pristine TiN (100) facet, surface Ti atom (bonded to 5 N, and to Cl of the adsorbate; level with the adsorbate-free surface's top heavy atom; one of 4 alike) beside the adsorbed product of the step TaCl5 → TaCl4* + Cl*, at a coverage of 0.86/nm²; r²SCAN ΔSCF on r²SCAN+rVV10 geometries (remark: its lab check passed, but had no case like this; its calibration, in a metal, may not carry over; the product may have lower forms); core-level Ti 2p3/2 binding energy (from the Fermi level, calibrated to one measured line): 454.81 eV
bare C54-phase TiSi₂(001), surface Ti atom (bonded to H and 8 Si, and to Si of the adsorbate; 0.1 Å below the adsorbate-free surface's top heavy atom) beside intact adsorbed SiH2(NHtBu)2, at a coverage of 0.64/nm²; PBEsol ΔSCF on r²SCAN+rVV10 geometries (remark: its lab check passed, but had no case like this; the thin slab distorts; the surface is metastable, as it has a lower form; its calibration, in a metal, may not carry over; at best metastable, as a reacted form is lower); core-level Ti 2p3/2 binding energy (from the Fermi level, calibrated to one measured line): 453.74 eV
bare Ti(0001), surface Ti atom (bonded to 9 Ti, and to 3 C, O and Mo of the adsorbate; 0.1 Å above the adsorbate-free surface's top heavy atom) beside reacted Mo(CO)6 (split into C4MoO4 (on Ti), C (on Ti), O (on Ti) and CO (on Ti)), coverage 0.84 per nm²; PBEsol ΔSCF on r²SCAN+rVV10 geometries (remark: its lab check passed, but had no case like this; other products may be lower); core-level Ti 2p3/2 binding energy (from the Fermi level, calibrated to one measured line): 454.03 eV; core-level Ti 2p3/2 binding-energy shift (relative to the substrate's own line): 0.29 eV
hydroxyl-covered anatase TiO₂(001) with a terminal OH density of 4.7 × 10¹⁴ cm⁻², surface Ti atom (bonded to 5 O, and to N of the adsorbate; 1.4 Å below the adsorbate-free surface's top heavy atom) beside intact adsorbed HfCp(NMe2)3, at a coverage of 0.78/nm²; PBEsol ΔSCF on r²SCAN+rVV10 geometries (remark: its lab check passed, but had no case like this; the real surface's full reconstruction is left out; its calibration, in a metal, may not carry over; at best metastable, as a reacted form is lower; less sure, as electrons probably drifted into a level that the hole pulls down; less sure for a transition metal in a compound); core-level Ti 2p3/2 binding energy (from the vacuum level of the adsorbate-free surface, calibrated to one measured line): 462.82 eV